First-principles data

## SiO2 on Si(001) under 1.5% biaxial tension, Si dangling bond (backed by three Si, a model of the Pb1 centre) near the interface, 1.1 angstroms inside the silicon from interface 1
TASK results
remark: one site in one model; the same calculation in HSE06 failed its lab check
spacing of the (q/q−1) and (q+1/q) charge transition levels, U_eff = ε(q/q−1) − ε(q+1/q), at q = 0: 1.12 eV

## reaction Ta(N(CH3)2)(NH2)* → Ta(N(CH3)2)(NH)* + H* on N-terminated ε-TaN(10-11)
r²SCAN+rVV10//rev-vdW-DF2 results
remark: the same calculation in rev-vdW-DF2 missed its lab check
activation energy (Ea) relative to the adsorbed reactant state: 0.83 eV

## alpha-cristobalite SiO2 (101) surface, single silanol coverage 4.9 /nm², reaction Hf-O-H* + InMe3 → Hf-O-InMe2* + CH4 (next cycle's ligand exchange; following O-H* + HfCl4 → O-HfCl3* + HCl and then O-HfCl3* + H2O → O-HfCl2(OH)* + HCl and then O-HfCl2(OH)* + H2O → O-HfCl(OH)2* + HCl and then O-HfCl(OH)2* + H2O → O-Hf(OH)3* + HCl; the grafted Hf is bonded to one O and one OH of the surface), in-plane supercell area 1.63 nm²
r²SCAN+rVV10 results
qB(reacting O, TS): -1.28 e
qB(reacting H, TS): 0.50 e
qB(reacting In, TS): 1.36 e
qB(reacting C, TS): -0.45 e

## bare (110) face of tungsten, reaction MoCp2H2 → C10H11Mo* + H* (by C-H scission; MoCp2H2 = bis(cyclopentadienyl)dihydridomolybdenum) at a full inhibitor layer of (dimethylamino)trimethylsilane (bound by SiMe3(NMe2) → SiC5H14N* + ½ H2; 2.0 per nm²), A = 1.48 nm², P = 10 Pa
transition-state theory on r²SCAN+rVV10 results
remark: not checked against measurements; from a constrained structure, not a true saddle; other bonds change too; the inhibitors move aside, over an unknown barrier; the top may be a constrained point on the way into the layer; with estimated vibrations
log10 of net reaction events per site per second at 150 °C, disregarding competing reactions: -16.1
log10 of net reaction events per site per second at 250 °C, disregarding competing reactions: -13.2
log10 of net reaction events per site per second at 350 °C, disregarding competing reactions: -11.2

## MoSi2(s) formation via Mo(PF3)6(g) + 2 SiH3N(CH3)2(g) → MoSi2(s) + 2 HN(CH3)2(g) + 6 PF3(g) + 2 H2(g)
r²SCAN+rVV10//rev-vdW-DF2 results
remark: this method missed its lab check, putting depositions too far uphill
ΔE_rxn (electronic): 3.05 eV
reaction free energy ΔG(T = 200 °C, pi = 1 bar for each gas): -2.25 eV
reaction free energy ΔG(T = 300 °C, pi = 1 bar for each gas): -3.28 eV
reaction free energy ΔG(T = 400 °C, pi = 1 bar for each gas): -4.29 eV

## CH3CH(a) → CH2CH(a) + H(a) on NiAl(110)-Al/Ni
harmonic transition-state theory on r²SCAN+rVV10//rev-vdW-DF2 results
remark: the same calculation in rev-vdW-DF2 missed its lab check on barriers
decadic logarithm of the forward rate coefficient in s⁻¹ at 200 °C: 8.2
decadic logarithm of the forward rate coefficient in s⁻¹ at 300 °C: 8.9
decadic logarithm of the forward rate coefficient in s⁻¹ at 400 °C: 9.5
log10 of the site-normalized backward rate constant in s⁻¹ at unit coverages, 300 °C: 6.5

## monoclinic HfO4Zr (Pc), N at an interstitial site, polar orthorhombic phase, Hf and Zr in alternate (001) planes, charge -2, spin 1/2, about C1 symmetry, nucleus: Zr with 7 O at 2.08 to 2.49 Å and 1 N at 2.27 Å, 2.27 Å from the atom with the most spin
HSE results
remark: this charge is never the stable one; the isotropic part lacks core polarization
b(⁹¹Zr) (axial hf coupling, A∥ = a + 2b): -1.83 MHz

## Ir_6 on clean TiN(100), non-reacted adsorption configuration
GGA-PBEsol results
remark: the same calculation in r2SCAN+rVV10 missed its lab check; a larger cell may hold a lower, longer shape
energy of the heaped or upright form less the flat-lying form: -0.86 eV

## aluminum-doped Hf0.5Zr0.5O2 in the polar Pca2_1 phase, Al on 18.8% of cation sites with compensating V_O on 4.69% of O sites, relaxed lattice parameters and positions (zero stress), one Hf13Zr13Al6O61 SQS, no configurational averaging
r²SCAN results
remark: not checked against measurements
unit-cell parameter a: 5.201 angstrom
b lattice parameter: 4.984 angstrom
lattice parameter c: 5.080 angstrom

## 2H-AlN, Si substitutional on N, 1E20 defects/cc, defect charge -1, free-carrier scattering off
PBEsol (partly with r²SCAN force constants) + T-matrix and Boltzmann transport results
remark: the same calculation in r2SCAN missed its lab check on dopants that give free carriers; the defect's scattering is probably a little low; the change in the bonds probably reaches beyond the atoms calculated
mean phonon-defect scattering rate τ⁻¹ at a frequency of 2 THz: 1.7 ns⁻¹
mean phonon-defect scattering rate τ⁻¹ at a frequency of 3 THz: 15 ns⁻¹
mean phonon-defect scattering rate τ⁻¹ at a frequency of 4 THz: 150 ns⁻¹
mean phonon-defect scattering rate τ⁻¹ at a frequency of 6 THz: 130 ns⁻¹
mean phonon-defect scattering rate τ⁻¹ at a frequency of 8 THz: 150 ns⁻¹
mean phonon-defect scattering rate τ⁻¹ at a frequency of 12 THz: 120 ns⁻¹

## RuF4* on RuAl(100) (Al-terminated) with 11.2 F per nm² pre-adsorbed, slab cell with a surface area of 1.07 nm²
rev-vdW-DF2 results
remark: the surface itself rearranges; the layer rearranges into a higher form than its reference, and a lower one may exist
Bader net charge Q_ads: -2.54 e
ΔΦ (after minus before adsorption): -0.55 eV
harmonic ν_max of the adsorbate: 485 cm⁻¹

## surface-bound OH on the mixed Co/Si-terminated (110) plane of CoSi2, slab cell with a surface area of 1.21 nm²
rev-vdW-DF2 results
remark: the surface itself rearranges
φ (coverage 9.9 nm⁻²): 3.99 eV
mean atoms-in-molecules (Bader) net charge per adsorbate at 9.9 per square nanometre: -0.77 e
φ (coverage 11.5 nm⁻²): 4.22 eV
mean atoms-in-molecules (Bader) net charge per adsorbate at 11.5 per square nanometre: -0.78 e

## the gas-phase reaction S(OiPr)2 → S(OiPr) + OiPr
PBE0-D3(BJ) results
remark: not checked against measurements
BDE_298: 257.3 kJ/mol
ΔS_rxn at 298 K and 1 bar: 202 J/(mol K)

## H interstitial in amorphous Ga-Zn-O (Ga:Zn = 1:1)
HISS results
remark: a learned potential made the glass; the activation energy is too high, to judge by measurements
inter-sample standard deviation of the long-range activation barrier for migration from the deepest site, charge state +1: 0.14 eV

## amorphous InGaZnO4 of low density (5.53 g/cm³), 96 O atoms, defect-free, quenched sample 7
LAK on r²SCAN geometries results
remark: such values missed their lab check; a learned potential made the glass
¹⁷O C_Q magnitude averaged over all sites: 3.54 MHz
magnitude of the ¹⁷O quadrupole coupling constant C_Q averaged over the 53 atoms with 3 metal nearest neighbors: 4.43 MHz
magnitude of the ¹⁷O quadrupole coupling constant C_Q averaged over the 42 atoms with 4 metal nearest neighbors: 2.39 MHz

## amorphous SiCN:H with a hydrogen content of 21 at.% (simulation cell Si46N32C26H28), reaction Si-C + HF → Si-F + H-C of one molecule with one Si-C bond, for one representative 1.91 Å Si–C bond, attacked Si coordinated by 2 N and 2 C, leaving C by 1 H and 3 Si, at 97°, 112° and 127° to the breaking bond
r²SCAN+rVV10 results
remark: the glass is a bond-switching model; this glass's gap and easiest reactions may be those of defects
change in zero-point energy on forming the prereaction complex from the gas-phase molecule and the empty glass: 0.06 eV
transition-state ΔZPE with respect to the free molecule and the bare glass: -0.01 eV
ZPE(products) − ZPE(free reactant molecule) − ZPE(empty glass): 0.14 eV

## Zn in place of one Mo atom 1.5 Å below the Si-terminated Mo3Si(110) surface, Zn relaxes off the site
BEEF-vdW on rescaled rev-vdW-DF2 geometries results
remark: the same calculation in rev-vdW-DF2 missed its lab check on pure metals
E_sub (Zn replacing Mo, solid Zn and Mo as references): 1.04 eV
segregation energy ΔE_seg referenced to a like site 4.1 Å beneath the surface (negative values favour this site): -0.66 eV

## Ca + Ba system (two neutral atoms in free space), state: lowest found, energy reference: free atoms
scalar-relativistic CCSD(T) results
remark: not checked against measurements; less sure, as one determinant describes the pair poorly
pair interaction energy at an interatomic distance of 2.4 Å: 3.243 eV
pair interaction energy at an interatomic distance of 2.6 Å: 2.312 eV
pair interaction energy at an interatomic distance of 2.8 Å: 1.767 eV
pair interaction energy at an interatomic distance of 3 Å: 1.453 eV
pair interaction energy at an interatomic distance of 3.25 Å: 1.056 eV

## anatase TiO2 with 2 La for Ti and 1 O vacancy in 8 formula units, lowest arrangement found, stress-free, space group P1, the ideal anatase cell's axes a ≤ b, single domain at 0 K and fixed strain
GGA-PBEsol results
remark: the same calculation in r2SCAN+rVV10 missed its lab check; the anatase cell is probably only metastable; the anatase cell is partly reconstructed
min. principal dielectric constant (static): 15.1
middle eigenvalue of ε_static: 17.4
highest principal value of the static permittivity tensor: 27.7

## gaseous W(O)Me2, name: dimethyloxotungsten
ωB97M-V//ωB97X-D3(BJ) results
remark: a ground state's spin is unsure
singlet–triplet splitting ΔEST (singlet minus triplet, no ZPE): 0.08 eV

## diamond (C), As at an interstitial site, defect conc. 1E20/cm3, q = +1, 2 unpaired e⁻, excl. free-carrier scattering
HSE06 (partly with r²SCAN force constants) + T-matrix and Boltzmann transport results
remark: the same calculation in r2SCAN missed its lab check on dopants that give free carriers; leaves out scattering by the defect's spin or reorientation; from a small supercell, whose images affect the defect strongly
average phonon-defect scattering rate at 4 THz due to force-constant changes only: 2.2 ns⁻¹
average phonon-defect scattering rate at 6 THz due to force-constant changes only: 18 ns⁻¹
average phonon-defect scattering rate at 8 THz due to force-constant changes only: 170 ns⁻¹
average phonon-defect scattering rate at 12 THz due to force-constant changes only: 150 ns⁻¹
average phonon-defect scattering rate at 16 THz due to force-constant changes only: 190 ns⁻¹
average phonon-defect scattering rate at 24 THz due to force-constant changes only: 140 ns⁻¹

## vacant O site near the boundary between non-crystalline Al2O3 and non-crystalline In3GaZn2O8, 0.4 Å into the amorphous In3GaZn2O8 from interface 1, total charge +2, reaction: H in the O vacancy + H on a nearby anion → the vacancy + H2
HSE results
remark: one path at one site in one model; not checked against measurements
forward energy barrier: 1.14 eV
barrier height for the reverse reaction: 0.56 eV
EFS − EIS: 0.59 eV

## a shorted capacitor of tetragonal (P4mm) PbZr0.5Ti0.5O3 (001) between O-ended RuO2(101) electrodes, 11 cation planes thick, ending in PbO, ordered alloy, rutile RuO2 strained to fit the film, single domain
HSE06 band edges on the r²SCAN+rVV10 line-up results
remark: this method missed its lab check; the electrode is strained by up to 5.5%; an interface reacted
conduction-band offset from the electrode Fermi level (P away from the interface): 2.17 eV
electron Schottky barrier height with polarization pointing toward the interface: 1.31 eV
p-type Schottky barrier with polarisation pointing away from the interface: 1.37 eV
hole Schottky barrier height with polarization pointing toward the interface: 2.23 eV

## gaseous Ir(hfac)(C2H4)⁻, doublet, anion of: (ethylene)(hexafluoroacetylacetonato)iridium
ωB97X-D3(BJ) results
bond angle ∠(O–Ir–O): 87 degrees

## gas-phase dissociative electron attachment e⁻ + GeMe3(NEt2) → GeMe3⁻ + NEt2
PBE0-D3(BJ)//ωB97X-D3(BJ) results
remark: not checked against measurements
0 K thermochemical threshold energy: 1.92 eV

## diamond cubic Si (Fd-3m), O–C defect pair (O_i–C_i), charge 0, Cs symmetry, local vibrational mode: the highest of 5
PBEsol at r²SCAN's lattice results
harmonic vibrational frequency (64-site supercell, single k-point): 1104 cm⁻¹

## dissociation step *CHCHO → *HCO + *CH on the (0001) facet of Co
r²SCAN+rVV10//rev-vdW-DF2 results
remark: not checked against measurements
reaction energy relative to isolated adsorbed species, without coadsorbate interactions: 0.85 eV

## CrB-type VB (Cmcm), r2SCAN structure, axes c < a < b
HSE06 + Boltzmann transport with a constant mean free path results
remark: the same calculation in r2SCAN missed its lab check
Hall carrier density at 295 K from the absolute value of the average Hall coefficient: 0.858 ×10²² cm⁻³
ratio of Hall mobility to mean free path (in nm) at 295 K: 5.01 cm2/V·s

## gaseous Ir(NO)⁻, doublet, anion of: nitrosyliridium
ωB97X-D3(BJ) results
net atomic charge of iridium in the Hirshfeld scheme: -0.63 e
Hirshfeld charge on the nitrosyl ligand: -0.37 e
net Hirshfeld spin population at the Ir site: 0.88
Hirshfeld spin population on the nitrosyl ligand: 0.12

## amorphous organosilicate dielectric (SiCOH) containing one -CH3 group per silicon atom (simulated as Si22C22O33H66), reaction Si-O + HBr → Si-Br + H-O of one molecule with one Si-O bond, transition state for one representative 1.63 Å bond, attacked Si coordinated to 3 O and 1 C, leaving O coordinated to 2 Si at 148° to that bond
r²SCAN+rVV10 results
remark: the glass is a bond-switching model
net charge on the attacked Si by Bader partitioning: 2.97 e
Bader charge on the leaving O atom: -1.47 e
QTAIM charge of the molecule's Br atom: -0.67 e
Bader charge of the transferred hydrogen: 0.64 e

## gas-phase dissociative ionization e⁻ + Ta(NMe2)4 → Ta(NMe2)3⁺ + NMe2 + 2 e⁻
r²SCAN-D4//ωB97X-D3(BJ) results
remark: not checked against measurements
0 K thermochemical threshold energy: 8.20 eV

## (-111)-oriented monoclinic HfO2 after surface hydroxylation (2.3 × 10¹⁴ terminal and 2.3 × 10¹⁴ bridging OH groups/cm²), Cl atom (in Cl4Mo; bonded to Mo) of the adsorbed product of the step O-H* + MoCl5 → O-MoCl4* + HCl, 0.76 nm⁻² coverage
r²SCAN ΔSCF on r²SCAN+rVV10 geometries results
remark: not checked against measurements; the product may have lower forms
ΔBE(Cl 2p3/2) vs. Cl bonded to H in HCl(g): -4.09 eV
initial-state contribution to the chlorine 2p3/2 chemical shift from chlorine bonded to hydrogen in HCl vapour: -1.19 eV
screening term in ΔEB(Cl 2p3/2) relative to H-bound Cl in HCl(g): -2.90 eV